{"compound": "BaCa2Mg", "space_group": "P4/mmm", "method": "LDA", "density of states within about 0.2 eV of the Fermi level [states/eV per atom]": 1.341, "mean Fermi velocity [10⁵ m/s]": 2.590}
{"compound": "Ba2CaRuS6", "space_group": "I4/m", "method": "PBEsol", "density of states within about 0.2 eV of the Fermi level [states/eV per atom]": 0.471, "shear modulus (Hill average) [GPa]": 23.02, "Young's modulus (Hill average) [GPa]": 61.85, "elastic constant C11 [GPa]": 127.8, "elastic constant C12 [GPa]": 64.63, "elastic constant C13 [GPa]": 26.38}
{"compound": "3R-NbS₂", "system": "+1% biaxial strain parallel to (0001), zero out-of-plane strain", "method": "LDA+SOC", "density of states within about 0.2 eV of the Fermi level [states/eV per atom]": 0.980, "mean Fermi velocity [10⁵ m/s]": 2.195}
{"compound": "NbRhIr₂", "space_group": "P4/mmm", "method": "PBEsol", "density of states within about 0.2 eV of the Fermi level [states/eV per atom]": 0.418, "mean Fermi velocity [10⁵ m/s]": 6.100, "shear modulus (Hill average) [GPa]": 203.1, "Young's modulus (Hill average) [GPa]": 504.8, "elastic constant C11 [GPa]": 535.9, "elastic constant C12 [GPa]": 213.5}